Computed values

I4/mcm Ta2B(101) on Pm-3m CsHgF3(100) | r2SCAN+rVV10 with HSE06 band edges (remark: this method failed a lab check: a barrier's change between two metals on one substrate) | electron barrier height: -0.26 eV | hole barrier height: 2.59 eV